Simulation summary

When the AbBcA BaCcB → AbBcA CbAaC slide of an α-In₂Se₃-type In₂S₃ bilayer, upper layer fourfold side up, lower fourfold side down (at -4% biaxial strain, sites lettered from the bottom, anions in capitals) is calculated with rev-vdW-DF2 (remark: not checked against measurements), the 2D elastic constant C11 of one layer is 96.2 N/m and the 2D elastic constant C12 of one layer is 42.9 N/m.